DFT results

compound  symmetry  case  functional  remark  result
NbMo2O6  P42/mnm  +3% biaxial strain in the (100) plane  DFT-r2SCAN  -  average volume per atom 11.6 Å^3/atom
CuNbO3  P21/c  (100) plane strained biaxially by +1.6%  DFT-PBEsol  doubtful: two programs disagree under PBEsol  optical reflectance for 589 nm light 35.83 %; optical extinction coefficient at a wavelength of 589 nm 1.502